First-principles data

fluorinated wurtzite ZnO(10-10), with 11.9 F per nm², surface Zn atom (bonded to 2 O and F, and to F of the adsorbate; 2.6 Å below the adsorbate-free surface's top heavy atom) beside reacted MoF6 (split into F5MoO (with O from the slab, on Zn) and F (on Zn)), coverage 0.75 per nm² by r²SCAN+rVV10 (remark: the surface is metastable, as it has a lower form; other products may be lower) -> minimum bond distance r_min(Zn–O) 1.88 Å, longest Zn–O bond length 2.00 Å, d_Zn-F 2.01 Å, r(Zn_surf–F_ads) 2.00 Å
hydroxylated α-Al2O3(0001), with 15.3 bridging OH per nm², Zn atom (bonded to 3 O of the surface) of the adsorbed product of the step O-H* + O-ZnEt* → (O)2Zn* + C2H6 (earlier: ZnEt2 binds at O-H and loses Et as C2H6), coverage 0.73 per nm² by r²SCAN+rVV10 (remark: the product may have lower forms) -> distance from Zn to the nearest surface O atom 1.79 Å, distance from Zn to the farthest surface O atom bonded to it 1.93 Å, height above the topmost non-hydrogen atom of the adsorbate-free surface 0.3 Å